First-principles data

- rutile TiO2 with 2 La for Ti and 2 interstitial Li in 8 formula units, lowest arrangement found, stress-free, space group P1, the ideal rutile cell's axes a ≤ b, single domain at 0 K and fixed strain: LDA (remark: the same calculation in r2SCAN+rVV10 missed its lab check; the rutile cell is partly reconstructed; another form of the cell is lower in this method; undoped rutile TiO2 comes out much too soft) mean static relative permittivity 20.4, static dielectric tensor component ε$_{aa}$ 21.4, ε$_b$(0) 20.6, static dielectric constant along c 19.1
- Ca+Nb co-substituted ZrO$_2$ with the tetragonal P42/nmc structure (cation-site fractions: 6.25% Ca, 12.5% Nb), no applied stress, one SQS realization with cell contents Zr$_{26}$Nb$_4$Ca$_2$O$_{64}$: LDA (remark: the same calculation in r2SCAN+rVV10 missed its lab check; the cell is held, and may deform if free; linear only in small fields; functionals disagree widely) mean static relative permittivity at constant strain 42.6, lowest principal static κ at fixed strain 24.2, intermediate principal static dielectric constant at constant strain 50.6, largest principal static dielectric constant at fixed strain 53.1
- KTaO$_3$ (perovskite), (111) film at 0% biaxial strain, space group Pm-3m, pseudocubic axes a ≤ b ≤ c, single domain at 0 K and fixed strain: PBEsol (remark: the same calculation in r2SCAN+rVV10 missed its lab check; the soft mode is very sensitive to the pseudopotentials) mean static relative permittivity 319, through-thickness static relative permittivity 311, static dielectric tensor component ε$_{aa}$ 319, ε$_b$(0) 319, static dielectric constant along c 319
- perovskite BaTiO3 with 1 Y for Ba and 1 Al for Ti in 8 formula units, one quasi-random cell, stress-free, space group Cm, pseudocubic axes a ≤ b ≤ c, single domain at 0 K and fixed strain: LDA (remark: the same calculation in r2SCAN+rVV10 missed its lab check; the cell is polar, so this may be a frozen ferroelectric's response) mean static relative permittivity 146, static dielectric tensor component ε$_{aa}$ 195, ε$_b$(0) 195, static dielectric constant along c 49.2
- SrTiO$_3$–SrZrO$_3$ perovskite superlattice with (001) orientation, 3+1 cation planes per period, relaxed, P1c1, pseudocubic a ≤ b, single-domain at 0 K, no strain relaxation under field: PBEsol (remark: the same calculation in r2SCAN+rVV10 missed its lab check; the cell is polar, so this may be a frozen ferroelectric's response; omits the quantum motion that keeps real SrTiO3 non-polar) mean static relative permittivity 91.7, out-of-plane ε$_s$ 101, static dielectric tensor component ε$_{aa}$ 87.2, ε$_b$(0) 87.2, static dielectric constant along c 101
- orthorhombic Pca2_1 ZrO$_2$:Mg (3.12% of cation sites) with compensating vacancies on 1.56% and additional uncompensated vacancies on 3.12% of the O sites, no applied stress, one SQS realization with cell contents Zr$_{31}$MgO$_{61}$: HSE06 (remark: not checked against measurements) mean static relative permittivity at constant strain 26.3, mean electronic dielectric constant 4.94, static dielectric constant along the long a axis at fixed strain 21.4, static relative permittivity ε$_r$ along the b axis at constant strain 27.4, ε$_{33}$^S (static, polar axis c) 30.1
- Al-doped monoclinic ZrO$_2$ (P21/c) with Al on 12.5% of cation sites and charge-compensating vacancies on 3.12% of O sites, epitaxial constraint: polar phase (111), biaxial strain +2%, orientation of lowest energy for this phase, 1 SQS, Zr$_{28}$Al$_4$O$_{62}$: PBEsol (remark: not checked against measurements) mean static relative permittivity at constant strain 21.3, out-of-plane static permittivity at fixed strain, long axis about 55° and twofold axis about 55° from the film normal, with the normal inside the obtuse monoclinic angle 22.1, mean electronic dielectric constant 5.22, lowest principal static κ at fixed strain 17.7, intermediate principal static dielectric constant at constant strain 22.3, largest principal static dielectric constant at fixed strain 24.0
- HfO$_2$ with the monoclinic P21/c structure and dual cation substitution by Al (6.25%) and Mo (3.12%), no applied stress, one SQS realization with cell contents Hf$_{29}$Al$_2$MoO$_{64}$: LDA mean static relative permittivity at constant strain 18.2, lowest principal static κ at fixed strain 14.9, intermediate principal static dielectric constant at constant strain 18.8, largest principal static dielectric constant at fixed strain 20.9